Computed values

DFT-PBEsol gives B2 FeRh (Pm-3m, cubic) (on the lattice of RhGa) an elastic Debye temperature of 393.6 K.
DFT-r2SCAN predicts that the titanium tungsten carbide Ti2W2C3 (R-3m, rhombohedral) has a volume of 11.5 Å³/atom.
PBEsol+D3(BJ) predicts that CO2 (Pbcn) (at 3 GPa) has an electron effective mass of 0.77 m_e.
DFT-r2SCAN gives Sc4PtAuAg6 intermetallic (I4mm, tetragonal) a bulk modulus of 108 GPa.